DFT results

| crystal | symmetry | case | functional | remark | defect formation energy relative to the lowest-energy Ru site at the Ni-rich limit where a native defect becomes spontaneous [eV] | defect formation energy relative to the lowest-energy Ru site at the Al-rich limit where a native defect becomes spontaneous [eV] | formation energy relative to the most stable Ru site, at the midpoint of the chemical potential range [eV] |
|---|---|---|---|---|---|---|---|
| Al3Ni2 | P-3m1, #164 | Ru substituting for Al (RuAl), the 1a Al site | r2SCAN | not checked against measurements; it's magnetic in only some functionals | 3.21 | 3.99 | 3.54 |